We ran r2SCAN meta-GGA on an O atom (bonded to 1 Ga and 2 Zn; 3.20 Å from the defect) at an O vacancy holding two H (charge +2; as one H on metal and a hydroxyl; the missing O was bonded to 1 Ga and 2 Zn; nearest metals Ga at 2.1 Å, Zn at 2.2 Å, Zn at 2.5 Å, Zn at 3.3 Å and Ga at 3.9 Å) in low-density amorphous InGaZnO4 (5.53 g/cm³) (remark: such values missed their lab check; a learned potential made the glass) and found that its quadrupole coupling C_Q of ¹⁷O is 5.28 MHz and its field-gradient asymmetry η is 0.40.